Computed values

Calculations on a surface Ir atom (bonded to 9 Ir, and to Si of the adsorbate; level with the adsorbate-free surface's top heavy atom; one of 2 alike) beside reacted SiBr4 (split into Br2Si (on Ir) and 2 × Br (on Ir)) on pristine iridium (111) substrate (adsorbate coverage of 0.98 per nm²) with r²SCAN ΔSCF on r²SCAN+rVV10 geometries (remark: its lab check passed, but had no case like this; other products may be lower) yield a BE(Ir 4f7/2) relative to the Fermi edge with single-line experimental calibration of 60.41 eV, an Ir 4f7/2 binding energy shift relative to the substrate peak of -0.40 eV, an Ir 4f7/2 BE shift from the substrate line (initial-state part only) of -0.54 eV and a final-state relaxation term in BE(Ir 4f7/2) − BE(substrate Ir 4f7/2) of 0.14 eV.